First-principles data

At the PBEsol + Boltzmann transport with a constant relaxation time level, hexagonal LaRu3Si2 (P6/mmm, hexagonal) (r²SCAN geometry) (remark: the same calculation in r2SCAN missed its lab check on Hall coefficients for a constant mean free path; the mean Hall coefficient's sign depends on the scattering that is assumed; so anisotropic that a polycrystal's value can lie far from the mean) shows an ordinary weak-field Hall coefficient at 295 K (negative if electron-like) (field along a) of 7.43 ×10⁻¹⁰ m³/C, an ordinary weak-field Hall coefficient at 295 K (negative if electron-like) (field along c) of -0.551 ×10⁻¹⁰ m³/C and an ordinary weak-field Hall coefficient at 295 K (negative if electron-like) (averaged over directions) of 4.77 ×10⁻¹⁰ m³/C.

At the HSE06 + Boltzmann transport with a constant mean free path level, rhombohedral InMo6S8 (R-3, rhombohedral) (r²SCAN geometry) (remark: the same calculation in r2SCAN missed its lab check; the mean Hall coefficient's sign depends on the scattering that is assumed) shows an ordinary weak-field Hall coefficient at 295 K (negative if electron-like) (field along a) of 2.13 ×10⁻¹⁰ m³/C, an ordinary weak-field Hall coefficient at 295 K (negative if electron-like) (field along c) of 17.3 ×10⁻¹⁰ m³/C and an ordinary weak-field Hall coefficient at 295 K (negative if electron-like) (averaged over directions) of 7.20 ×10⁻¹⁰ m³/C.

At the LAK + Boltzmann transport with a constant relaxation time level, tetragonal V8N (P4_2/mnm, tetragonal) (r²SCAN geometry) (remark: the same calculation in r2SCAN missed its lab check on Hall coefficients for a constant mean free path; so anisotropic that a polycrystal's value can lie far from the mean) shows an ordinary weak-field Hall coefficient at 295 K (negative if electron-like) (field along a) of 0.550 ×10⁻¹⁰ m³/C, an ordinary weak-field Hall coefficient at 295 K (negative if electron-like) (field along c) of 2.87 ×10⁻¹⁰ m³/C and an ordinary weak-field Hall coefficient at 295 K (negative if electron-like) (averaged over directions) of 1.32 ×10⁻¹⁰ m³/C.

According to HSE06 + Boltzmann transport with a constant mean free path, tetragonal V3B2 (P4/mbm, tetragonal) (r²SCAN geometry) (remark: the same calculation in r2SCAN missed its lab check) has an ordinary weak-field Hall coefficient at 295 K (negative if electron-like) (field along a) of 2.42 ×10⁻¹⁰ m³/C, an ordinary weak-field Hall coefficient at 295 K (negative if electron-like) (field along c) of 4.29 ×10⁻¹⁰ m³/C and an ordinary weak-field Hall coefficient at 295 K (negative if electron-like) (averaged over directions) of 3.04 ×10⁻¹⁰ m³/C.

At the LAK + Boltzmann transport with a constant mean free path level, L12 ZrRh3 (Pm-3m, cubic) (r²SCAN geometry) (remark: the same calculation in r2SCAN missed its lab check) shows an ordinary weak-field Hall coefficient at 295 K (negative if electron-like) of 1.07 ×10⁻¹⁰ m³/C.

At the HSE06 + Boltzmann transport with a constant relaxation time level, tetragonal LaRu2P2 (I4/mmm, tetragonal) (r²SCAN geometry) (remark: the same calculation in r2SCAN missed its lab check on Hall coefficients for a constant mean free path) shows an ordinary weak-field Hall coefficient at 295 K (negative if electron-like) (field along a) of 2.31 ×10⁻¹⁰ m³/C, an ordinary weak-field Hall coefficient at 295 K (negative if electron-like) (field along c) of -4.70 ×10⁻¹⁰ m³/C and an ordinary weak-field Hall coefficient at 295 K (negative if electron-like) (averaged over directions) of -0.024 ×10⁻¹⁰ m³/C.

According to LAK + Boltzmann transport with a constant relaxation time, tetragonal Y2MgGe2 (P4/mbm, tetragonal) (r²SCAN geometry) (remark: the same calculation in r2SCAN missed its lab check on Hall coefficients for a constant mean free path) has an ordinary weak-field Hall coefficient at 295 K (negative if electron-like) (field along a) of -1.16 ×10⁻¹⁰ m³/C, an ordinary weak-field Hall coefficient at 295 K (negative if electron-like) (field along c) of 20.1 ×10⁻¹⁰ m³/C and an ordinary weak-field Hall coefficient at 295 K (negative if electron-like) (averaged over directions) of 5.91 ×10⁻¹⁰ m³/C.

At the r2SCAN + Boltzmann transport with a constant mean free path level, orthorhombic MgGa2 (Pbam, orthorhombic) (r2SCAN-optimized geometry with lattice parameters c < a < b) (remark: this method missed its lab check; so anisotropic that a polycrystal's value can lie far from the mean) shows an ordinary weak-field Hall coefficient at 295 K (negative if electron-like) (field along a) of 1.03 ×10⁻¹⁰ m³/C, an ordinary weak-field Hall coefficient at 295 K (negative if electron-like) (field along b) of -1.15 ×10⁻¹⁰ m³/C, an ordinary weak-field Hall coefficient at 295 K (negative if electron-like) (field along c) of 9.17 ×10⁻¹⁰ m³/C and an ordinary weak-field Hall coefficient at 295 K (negative if electron-like) (averaged over directions) of 3.02 ×10⁻¹⁰ m³/C.

At the LAK + Boltzmann transport with a constant mean free path level, full-Heusler LuPd2Sn (r²SCAN geometry) (remark: the same calculation in r2SCAN missed its lab check) shows an ordinary weak-field Hall coefficient at 295 K (negative if electron-like) of 3.48 ×10⁻¹⁰ m³/C.

At the r2SCAN + Boltzmann transport with a constant relaxation time level, orthorhombic Sr2Pt2Cd (Immm, orthorhombic) (structure optimized with r2SCAN, axes chosen so that c > b > a) (remark: this method missed its lab check on Hall coefficients for a constant mean free path; a component's sign depends on the scattering that is assumed) shows an ordinary weak-field Hall coefficient at 295 K (negative if electron-like) (field along a) of 0.207 ×10⁻¹⁰ m³/C, an ordinary weak-field Hall coefficient at 295 K (negative if electron-like) (field along b) of -1.34 ×10⁻¹⁰ m³/C, an ordinary weak-field Hall coefficient at 295 K (negative if electron-like) (field along c) of 0.452 ×10⁻¹⁰ m³/C and an ordinary weak-field Hall coefficient at 295 K (negative if electron-like) (averaged over directions) of -0.226 ×10⁻¹⁰ m³/C.

According to HSE06 + Boltzmann transport with a constant mean free path, B20 rhodium germanide (r²SCAN geometry) (remark: the same calculation in r2SCAN missed its lab check; the mean Hall coefficient's sign depends on the scattering that is assumed) has an ordinary weak-field Hall coefficient at 295 K (negative if electron-like) of 26.6 ×10⁻¹⁰ m³/C.

At the HSE06 + Boltzmann transport with a constant mean free path level, tetragonal Nb5Ga3 (I4/mcm, tetragonal) (r²SCAN geometry) (remark: the same calculation in r2SCAN missed its lab check; a component's sign depends on the scattering that is assumed; may not be converged; so anisotropic that a polycrystal's value can lie far from the mean) shows an ordinary weak-field Hall coefficient at 295 K (negative if electron-like) (field along a) of 2.50 ×10⁻¹⁰ m³/C, an ordinary weak-field Hall coefficient at 295 K (negative if electron-like) (field along c) of 0.474 ×10⁻¹⁰ m³/C and an ordinary weak-field Hall coefficient at 295 K (negative if electron-like) (averaged over directions) of 1.82 ×10⁻¹⁰ m³/C.

According to PBEsol + Boltzmann transport with a constant relaxation time, D019 MoRh3 (P6_3/mmc, hexagonal) (r²SCAN geometry) (remark: the same calculation in r2SCAN missed its lab check on Hall coefficients for a constant mean free path) has an ordinary weak-field Hall coefficient at 295 K (negative if electron-like) (field along a) of 3.06 ×10⁻¹⁰ m³/C, an ordinary weak-field Hall coefficient at 295 K (negative if electron-like) (field along c) of 6.45 ×10⁻¹⁰ m³/C and an ordinary weak-field Hall coefficient at 295 K (negative if electron-like) (averaged over directions) of 4.19 ×10⁻¹⁰ m³/C.

At the r2SCAN + Boltzmann transport with a constant relaxation time level, IrTe2 (P-3m1) (r2SCAN structure) (remark: this method missed its lab check on Hall coefficients for a constant mean free path; without dispersion, so weakly bound layers or chains may lie too far apart; the mean Hall coefficient's sign depends on the scattering that is assumed) shows an ordinary weak-field Hall coefficient at 295 K (negative if electron-like) (field along a) of -0.263 ×10⁻¹⁰ m³/C, an ordinary weak-field Hall coefficient at 295 K (negative if electron-like) (field along c) of -0.113 ×10⁻¹⁰ m³/C and an ordinary weak-field Hall coefficient at 295 K (negative if electron-like) (averaged over directions) of -0.213 ×10⁻¹⁰ m³/C.

According to LAK + Boltzmann transport with a constant mean free path, cubic LaPt4In (F-43m, cubic) (r²SCAN geometry) (remark: the same calculation in r2SCAN missed its lab check; the mean Hall coefficient's sign depends on the scattering that is assumed) has an ordinary weak-field Hall coefficient at 295 K (negative if electron-like) of -0.801 ×10⁻¹⁰ m³/C.

At the LAK + Boltzmann transport with a constant relaxation time level, hexagonal HfRhSn (P-62c, hexagonal) (r²SCAN geometry) (remark: the same calculation in r2SCAN missed its lab check on Hall coefficients for a constant mean free path; so anisotropic that a polycrystal's value can lie far from the mean) shows an ordinary weak-field Hall coefficient at 295 K (negative if electron-like) (field along a) of -6.90 ×10⁻¹⁰ m³/C, an ordinary weak-field Hall coefficient at 295 K (negative if electron-like) (field along c) of -14.8 ×10⁻¹⁰ m³/C and an ordinary weak-field Hall coefficient at 295 K (negative if electron-like) (averaged over directions) of -9.55 ×10⁻¹⁰ m³/C.

At the HSE06 + Boltzmann transport with a constant mean free path level, Ni2GeP (Pbcm) (r2SCAN structure, axes c < b < a) (remark: the same calculation in r2SCAN missed its lab check) shows an ordinary weak-field Hall coefficient at 295 K (negative if electron-like) (field along a) of 1.29 ×10⁻¹⁰ m³/C, an ordinary weak-field Hall coefficient at 295 K (negative if electron-like) (field along b) of 0.857 ×10⁻¹⁰ m³/C, an ordinary weak-field Hall coefficient at 295 K (negative if electron-like) (field along c) of -0.943 ×10⁻¹⁰ m³/C and an ordinary weak-field Hall coefficient at 295 K (negative if electron-like) (averaged over directions) of 0.400 ×10⁻¹⁰ m³/C.

At the LAK + Boltzmann transport with a constant mean free path level, BaPdAs2 (Cmcm) (r2SCAN structure, axes c < a < b) (remark: the same calculation in r2SCAN missed its lab check; may not be converged; so anisotropic that a polycrystal's value can lie far from the mean) shows an ordinary weak-field Hall coefficient at 295 K (negative if electron-like) (field along a) of -8.47 ×10⁻¹⁰ m³/C, an ordinary weak-field Hall coefficient at 295 K (negative if electron-like) (field along b) of 2.62 ×10⁻¹⁰ m³/C, an ordinary weak-field Hall coefficient at 295 K (negative if electron-like) (field along c) of 15.1 ×10⁻¹⁰ m³/C and an ordinary weak-field Hall coefficient at 295 K (negative if electron-like) (averaged over directions) of 3.09 ×10⁻¹⁰ m³/C.

At the HSE06 + Boltzmann transport with a constant relaxation time level, monoclinic Ca5Pt2 (C2/c, monoclinic) (r²SCAN geometry, b < c < a setting) (remark: the same calculation in r2SCAN missed its lab check on Hall coefficients for a constant mean free path) shows an ordinary weak-field Hall coefficient at 295 K (negative if electron-like) (averaged over directions) of -2.71 ×10⁻¹⁰ m³/C.

According to PBEsol + Boltzmann transport with a constant relaxation time, orthorhombic Sc5Re2C7 (Cmmm, orthorhombic) (r2SCAN-optimized geometry with lattice parameters c < a < b) (remark: the same calculation in r2SCAN missed its lab check on Hall coefficients for a constant mean free path; a component's sign depends on the scattering that is assumed; so anisotropic that a polycrystal's value can lie far from the mean) has an ordinary weak-field Hall coefficient at 295 K (negative if electron-like) (field along a) of 9.19 ×10⁻¹⁰ m³/C, an ordinary weak-field Hall coefficient at 295 K (negative if electron-like) (field along b) of 2.48 ×10⁻¹⁰ m³/C, an ordinary weak-field Hall coefficient at 295 K (negative if electron-like) (field along c) of 19.7 ×10⁻¹⁰ m³/C and an ordinary weak-field Hall coefficient at 295 K (negative if electron-like) (averaged over directions) of 10.5 ×10⁻¹⁰ m³/C.

According to HSE06 + Boltzmann transport with a constant relaxation time, Heusler ScPd2In (Fm-3m, cubic) (r²SCAN geometry) (remark: the same calculation in r2SCAN missed its lab check on Hall coefficients for a constant mean free path; the lattice has imaginary phonons at 295 K in one or more functionals) has an ordinary weak-field Hall coefficient at 295 K (negative if electron-like) of 0.245 ×10⁻¹⁰ m³/C.

According to HSE06 + Boltzmann transport with a constant relaxation time, Lu3Cu4Ge4 (Immm) (r2SCAN structure, axes a < b < c) (remark: the same calculation in r2SCAN missed its lab check on Hall coefficients for a constant mean free path; a component's sign depends on the scattering that is assumed; so anisotropic that a polycrystal's value can lie far from the mean) has an ordinary weak-field Hall coefficient at 295 K (negative if electron-like) (field along a) of 6.29 ×10⁻¹⁰ m³/C, an ordinary weak-field Hall coefficient at 295 K (negative if electron-like) (field along b) of 1.10 ×10⁻¹⁰ m³/C, an ordinary weak-field Hall coefficient at 295 K (negative if electron-like) (field along c) of 9.39 ×10⁻¹⁰ m³/C and an ordinary weak-field Hall coefficient at 295 K (negative if electron-like) (averaged over directions) of 5.59 ×10⁻¹⁰ m³/C.

According to LAK + Boltzmann transport with a constant relaxation time, tetragonal ZrCuGeAs (P4/nmm, tetragonal) (r²SCAN geometry) (remark: the same calculation in r2SCAN missed its lab check on Hall coefficients for a constant mean free path; a component's sign depends on the scattering that is assumed; so anisotropic that a polycrystal's value can lie far from the mean) has an ordinary weak-field Hall coefficient at 295 K (negative if electron-like) (field along a) of -10.8 ×10⁻¹⁰ m³/C, an ordinary weak-field Hall coefficient at 295 K (negative if electron-like) (field along c) of 3.60 ×10⁻¹⁰ m³/C and an ordinary weak-field Hall coefficient at 295 K (negative if electron-like) (averaged over directions) of -6.03 ×10⁻¹⁰ m³/C.

According to PBEsol + Boltzmann transport with a constant mean free path, tetragonal BaCu2As2 (I4/mmm, tetragonal) (r²SCAN geometry) (remark: the same calculation in r2SCAN missed its lab check) has an ordinary weak-field Hall coefficient at 295 K (negative if electron-like) (field along a) of 0.791 ×10⁻¹⁰ m³/C, an ordinary weak-field Hall coefficient at 295 K (negative if electron-like) (field along c) of 1.00 ×10⁻¹⁰ m³/C and an ordinary weak-field Hall coefficient at 295 K (negative if electron-like) (averaged over directions) of 0.862 ×10⁻¹⁰ m³/C.